Calculated properties

| crystal | space group | method | B_0 [GPa] |
|---|---|---|---|
| Hf3Ti | P63/mmc | DFT-r2SCAN | 111 |
| Pd4PtAu3 | I4/mmm | DFT-r2SCAN | 181 |
| ZrNiAs | P-6m2 | DFT-r2SCAN | 162 |
| SrMnCuAs2 | I-4m2 | DFT-r2SCAN | 60 |
| Ca2PI | R-3m | r2SCAN+rVV10 | 38 |
| MnIn2TeO8 | Cmmm | r2SCAN+U | 178 |
| L12 LaTl3 | Pm-3m | DFT-r2SCAN | 50 |
| Sr2MgZn3Al4 | P-4m2 | DFT-r2SCAN | 54 |
| RbTl2Rh3F12 | R-3m | DFT-r2SCAN | 34 |
| Sc3Pt2In | P4/mmm | DFT-r2SCAN | 106 |
| zincblende zinc polonide | - | r2SCAN+rVV10 | 45 |
| Ni5Zn2As | I4/mmm | DFT-r2SCAN | 184 |
| HfZr5Ru6 | Immm | DFT-r2SCAN | 194 |
| Rb2Rh3S4 | Fmmm | DFT-r2SCAN | 28 |
| Cu3CoO6 | Cmmm | r2SCAN+U | 183 |
| Y5IrTe4 | I4/mmm | r2SCAN+rVV10 | 65 |
| VFeRuSi | F-43m | DFT-r2SCAN | 226 |
| CH4NaO7P2Sm | P21/c | r2SCAN+rVV10 | 63 |
| YIn | Cmcm | DFT-r2SCAN | 61 |
| Cu3Rh3S8 | R-3m | DFT-r2SCAN | 112 |
| Sc3HfFe8 | R3m | DFT-r2SCAN | 137 |
| Cs4(HSeO4)2(H3AsO4)(SeO4) | P21 | DFT-r2SCAN | 18 |
| TaMn2Ga5 | I4/mmm | DFT-r2SCAN | 114 |
| CaTiPt | P4/nmm | DFT-r2SCAN | 75 |
| NiPtO4 | Cmmm | r2SCAN+U | 182 |
| TiFeRhAl | F-43m | DFT-r2SCAN | 212 |
| LaCoRhSi2 | I-4m2 | DFT-r2SCAN | 117 |
| HfNiGe | Pnma | DFT-r2SCAN | 172 |
| vanadium monotelluride | P4/nmm | r2SCAN+rVV10 | 26 |
| EuAu2Ge2 | I4/mmm | DFT-r2SCAN | 84 |
| C18H32Cl2CoN12O4 | P-1 | r2SCAN+rVV10 | 14 |
| AlMoO4 | Cmmm | r2SCAN+U | 246 |